Compound  Space group  System  Theory  Remark  Result
gaseous GaMe(NH3)  -  name: ammine(methyl)gallium  ωB97M-V//ωB97X-D3(BJ)  -  change in the cation's energy on relaxing from the neutral's geometry -0.40 eV
wurtzite gallium(III) nitride  P6_3mc  S hopping between interstitial positions, path: the lowest for long-range travel within one plane, charge 0  HSE06 hybrid DFT  a rival form or path lies close; not checked against measurements  lowest principal value of the saddle's elastic dipole less the ground state's orientation average (positive if it expands the crystal) -5.1 eV; middle principal value of the saddle's elastic dipole less the ground state's orientation average (positive if it expands the crystal) -3.4 eV; highest principal value of the saddle's elastic dipole less the ground state's orientation average (positive if it expands the crystal) 6.0 eV
a-In–Ga–Zn–O with cation ratio In:Ga:Zn = 2:3:1  -  In atom (bonded to 5 O at 2.09 to 2.23 Å), quenched sample no. 1, free of defects  r2SCAN meta-GGA  such values missed their lab check, which had only other elements; a learned potential made the glass  quadrupole coupling C_Q of ¹¹⁵In -188 MHz; field-gradient asymmetry η 0.12
tBuNH2 adsorbed on bare Ir(111)  -  adsorbed without dissociation, 0.98/nm²  r2SCAN+rVV10  this method missed its lab check  adsorption energy (negative if bound) -1.74 eV
(CH3)3CNH2(a) → CH3C(CH3)CH3(a) + NH2(a), TiN(100), N/Ti termination  -  -  harmonic transition-state theory on rev-vdW-DF2  this method missed its lab check on barriers  log10 of the forward rate constant in s⁻¹ (200 °C) -3.0; log10 of the forward rate constant in s⁻¹ (300 °C) 0.1; log10 of the forward rate constant in s⁻¹ (400 °C) 2.3; log10 of the backward rate constant in s⁻¹ (300 °C, per site at unit coverages) 2.1; log10 of the reaction probability per collision from the gas (300 °C) -8.3
H-covered 4H-SiC(000-1)  -  reaction SiH4(g) + H* → SiH3* + H2(g) (exchange with a surface group; the molecule's Si atom gives one of its own H atoms to the leaving group, and takes the surface's) at a surface C atom, 0.98 nm² cell  HSE06-D3(BJ)//r2SCAN+rVV10  not checked against measurements  adsorption energy before reaction (negative if bound) -0.25 eV; reaction energy (from the separated reactants to the separated products) -0.31 eV; reaction energy (from the separated reactants to the adsorbed products, before desorption) -0.38 eV; desorption energy of the gaseous product 0.06 eV
monoclinic HfO2 (P21/c) alloyed with Ge at 18.8% of the metal sites  -  cell and ions relaxed to zero stress, single Hf26Ge6O64 SQS cell  DFT-LDA  not checked against measurements; the monoclinic phase is strongly distorted  shortest edge of the pseudocubic cell 5.009 Å; middle edge of the pseudocubic cell 5.015 Å; longest edge of the pseudocubic cell 5.274 Å
IGZO  P2/m  complex of a substitutional W impurity at the In site and the Ga vacancy, Ga and Zn ordered in rows, charge +2, spin 1, on the In site with 6 O at a mean 2.19 Å, about C1 symmetry, nucleus: Ga with 5 O at 1.82 to 2.16 Å, 2.16 Å from the atom with the most spin  HSE06 hybrid DFT  the isotropic part lacks core polarization  isotropic ⁶⁹Ga hyperfine coupling a -25.7 MHz; axial ⁶⁹Ga hyperfine coupling b (A∥ = a + 2b) -0.32 MHz